Cs$_{2}$BaP$_{2}$O$_{6}$ (space group R$\bar{3}$m); r²SCAN; bulk modulus B$_{0}$: 57 GPa
K$_{2}$Na$_{2}$IrO$_{4}$ (space group P2$_{1}$/c); r²SCAN; bulk modulus B$_{0}$: 51 GPa
SrCa$_{2}$Mg$_{2}$Ga$_{2}$ (space group R$\bar{3}$m); r²SCAN; bulk modulus B$_{0}$: 31 GPa
Ca$_{2}$PtSn (space group P2$_{1}$/m); r²SCAN; bulk modulus B$_{0}$: 44 GPa
TiTa(PO4)3 (space group R3c); r²SCAN; bulk modulus B$_{0}$: 101 GPa
C$_{12}$H$_{14}$Br$_{2}$I$_{4}$N$_{2}$Pb (space group P2$_{1}$/c); r2SCAN+rVV10; bulk modulus B$_{0}$: 13 GPa
Y$_{2}$Ge$_{5}$ (space group Pmmn); r²SCAN; bulk modulus B$_{0}$: 80 GPa
BaC$_{2}$O$_{4}$·2H$_{2}$O (space group P2$_{1}$/c); r2SCAN+rVV10; bulk modulus B$_{0}$: 44 GPa
BaRh6Ga12 (space group R-3m); r²SCAN; bulk modulus B$_{0}$: 111 GPa
LaPt2Ge2 (space group P21/c); r²SCAN; bulk modulus B$_{0}$: 136 GPa
FeMo2Te4 (space group P1); r2SCAN+rVV10; bulk modulus B$_{0}$: 41 GPa
Sr$_{3}$Cu$_{2}$Sn$_{7}$ (space group Cmmm); r²SCAN; bulk modulus B$_{0}$: 51 GPa
CaZnPb (space group P6$_{3}$/mmc); r²SCAN; bulk modulus B$_{0}$: 41 GPa
LaBr$_{2}$Cl (space group P2$_{1}$/m); r2SCAN+rVV10; bulk modulus B$_{0}$: 35 GPa
Sc$_{3}$CuN (space group Imma); r²SCAN; bulk modulus B$_{0}$: 117 GPa
BaSn (space group Cmcm); r²SCAN; bulk modulus B$_{0}$: 30 GPa
Y$_{3}$RhCu$_{2}$ (space group P$\bar{3}$m1); r²SCAN; bulk modulus B$_{0}$: 87 GPa
Y$_{2}$Sc$_{2}$Ga$_{2}$O (space group I4/mmm); r²SCAN; bulk modulus B$_{0}$: 87 GPa
Mg2TaPt3 (space group P4/mmm); r²SCAN; bulk modulus B$_{0}$: 161 GPa
Ba$_{2}$IrAgN (space group P4/mmm); r2SCAN+rVV10; bulk modulus B$_{0}$: 69 GPa
Y$_{4}$ZrAs$_{5}$ (space group I4/m); r²SCAN; bulk modulus B$_{0}$: 90 GPa
triclinic iridium ditelluride; r2SCAN+rVV10; bulk modulus B$_{0}$: 62 GPa; vs experiment: IrTe2 (P-3m1): bulk modulus = 132 GPa
Sc2NiSi (space group P21/m); r²SCAN; bulk modulus B$_{0}$: 101 GPa
PdAgSn4 (space group P4/mmm); r²SCAN; bulk modulus B$_{0}$: 73 GPa
DyMgIn (space group P$\bar{6}$2m); r²SCAN; bulk modulus B$_{0}$: 59 GPa
KCuCrF$_{6}$ (space group P2$_{1}$/c); r2SCAN+U; bulk modulus B$_{0}$: 48 GPa
WPt$_{12}$Al$_{3}$ (space group P4/mmm); r²SCAN; bulk modulus B$_{0}$: 251 GPa
Ta$_{6}$RhIr (space group Pm$\bar{3}$); r²SCAN; bulk modulus B$_{0}$: 249 GPa
C9H14AgN3O5 (space group P-1); r2SCAN+rVV10; bulk modulus B$_{0}$: 18 GPa
Sc4Bi3 (space group I-43d); r2SCAN+rVV10; bulk modulus B$_{0}$: 70 GPa
Ba3Ca4Ag4 (space group Immm); r²SCAN; bulk modulus B$_{0}$: 23 GPa
Ca$_{2}$MgRh$_{4}$Ge$_{3}$ (space group P$\bar{4}$m2); r²SCAN; bulk modulus B$_{0}$: 118 GPa